{"formula": "delafossite copper(I) aluminate", "sg": "R-3m", "case": "neutral antisite Cu on the Al sublattice, (0001)-oriented, in-plane biaxial strain of +0.8%, supercell size 28 atoms", "xc": "PBEsol+U+D3(BJ)", "total magnetization of the cell [μ_B]": 2, "largest local magnetic moment (spin contribution) [μ_B]": 0.793}
{"formula": "hafnium(IV) selenide (HfSe2)", "case": "neutral Hf monovacancy in a sheet, calculated in a cell of 36 atoms", "xc": "PBEsol+D3(BJ)-ATM", "remark": "doubtful: the moment doesn't fit the electron count, so bands are partly filled on this k-mesh", "total magnetization of the cell [μ_B]": 1.5, "largest local magnetic moment (spin contribution) [μ_B]": 0.145}
{"formula": "boron subphosphide (B6P)", "sg": "R-3m", "case": "neutral P monovacancy, calculated in a cell of 28 atoms", "xc": "MS2", "total magnetization of the cell [μ_B]": 1, "largest local magnetic moment (spin contribution) [μ_B]": 0.310}
{"formula": "Al3InSb4", "sg": "P-43m", "case": "neutral H interstitial defect, calculated in a cell of 32 atoms", "xc": "DFT (PBEsol)", "remark": "doubtful", "total magnetization of the cell [μ_B]": 0.025, "largest local magnetic moment (spin contribution) [μ_B]": 0.002}
{"formula": "GeSSnTe", "sg": "R3m", "case": "Al at the Sn position, substitution level 1/7", "xc": "r2SCAN meta-GGA", "total magnetization of the cell [μ_B]": 1, "largest local magnetic moment (spin contribution) [μ_B]": 0.140}
{"formula": "Hg2Mg2Se3Te", "sg": "R3m", "case": "P at the Se position (site 2 of 3), substitution level 1/12", "xc": "DFT (PBEsol)", "remark": "doubtful: the moment doesn't fit the electron count, so bands are partly filled on this k-mesh", "total magnetization of the cell [μ_B]": 0.542, "largest local magnetic moment (spin contribution) [μ_B]": 0.059}
{"formula": "AlInN2", "sg": "I-42d", "case": "Hg at the Al position, substitution level 1/10", "xc": "DFT (PBE)", "total magnetization of the cell [μ_B]": 1, "largest local magnetic moment (spin contribution) [μ_B]": 0.119}
{"formula": "O7Sc2Sn2", "sg": "Fd-3m", "case": "neutral native Sc interstitial, calculated in a cell of 44 atoms", "xc": "DFT (PBEsol)", "remark": "doubtful", "total magnetization of the cell [μ_B]": 0.002, "largest local magnetic moment (spin contribution) [μ_B]": 0.000}
{"formula": "berndtite (tin(IV) sulfide)", "sg": "P-3m1", "case": "Sb at the Sn position, substitution level 1/9", "xc": "optB88-vdW", "remark": "doubtful", "total magnetization of the cell [μ_B]": 0.480, "largest local magnetic moment (spin contribution) [μ_B]": 0.071}
{"formula": "caesium lithium sulphate (CsLiSO4)", "sg": "P63", "case": "Ba at the Cs position, substitution level 1/4", "xc": "PBE+D3", "total magnetization of the cell [μ_B]": 1, "largest local magnetic moment (spin contribution) [μ_B]": 0.071}
{"formula": "bronze-phase titania", "case": "neutral Ti monovacancy (6-fold site), calculated in a cell of 36 atoms", "xc": "AM05", "total magnetization of the cell [μ_B]": 4, "largest local magnetic moment (spin contribution) [μ_B]": 0.813}
{"formula": "HfTiO4", "sg": "I-4m2", "case": "N substituting for O (next to 2 Hf and 1 Ti), 1 in 20", "xc": "DFT (PBE)", "total magnetization of the cell [μ_B]": 1}